bare amorphous InGaZnO4, surface In atom (bonded to 4 O, and to Cl of the adsorbate; 1.2 Å below the adsorbate-free surface's top heavy atom) beside intact adsorbed TiCl4, coverage 0.86 per nm² / PBEsol ΔSCF on r2SCAN+rVV10 geometries (remark: its lab check passed, but had no case like this; one small patch, and a learned potential made the glass) / E_B(In 3d5/2) − E_B(substrate In 3d5/2) 0.34 eV